## uncovered (0001) face of cobalt, surface Co atom (bonded to 9 Co, and to O of the adsorbate; 0.1 Å above the adsorbate-free surface's top heavy atom; one of 2 alike) beside the adsorbed product of the step H2O → OH* + H* (H2O dissociates at a bond to H), coverage 1.19 per nm²
r²SCAN on r²SCAN+rVV10 geometries results
remark: the product may have lower forms
Bader charge of Co (ground state): 0.20 e
Bader charge of Co (with the core hole, counting its charge): 0.06 e
local spin moment of Co (ground state): 1.92 μB
local spin moment of Co (with the core hole): 0.60 μB